- Ru2Ni (P-3m1), +1.6% biaxial strain in the (0001) plane: DFT-PBEsol (remark: doubtful) strain energy 12.63 meV per atom